Within DD-PBE0 on HSE06 geometries, Al on Si's site next to B on C's site in 4H-SiC (P63mc) (4H polytype, charge -1, spin 1/2, on the hexagonal site of Si and the quasi-cubic site of C, about Cs symmetry, nucleus: C with 4 Si at 1.88 to 1.90 Å, 2.99 Å from the atom with the most spin) is found to have an isotropic ¹³C hyperfine coupling constant of 13.6 MHz, a ¹³C anisotropic hyperfine parameter b (A∥ = a + 2b) of 4.02 MHz and a net spin within the atom's Voronoi cell of 0.038 electrons.
A substitutional Ga atom (Ga<sub>C</sub>) in cubic diamond (C) (charge 0, spin 1/2, about C3v symmetry, nucleus: C with 4 C at 1.49 to 1.56 Å, 1.49 Å from the atom with the most spin, mean of 3 alike) was studied in HSE06 hybrid DFT, where its isotropic ¹³C hyperfine coupling constant equals -12.1 MHz, its ¹³C anisotropic hyperfine parameter b (A∥ = a + 2b) equals 2.98 MHz, its net spin within the atom's Voronoi cell equals 0.012 electrons, its atomic s spin population ρ<sub>s</sub> (PAW sphere) equals -0.002 electrons and its local p-channel spin population (PAW-sphere projection) equals 0.005 electrons.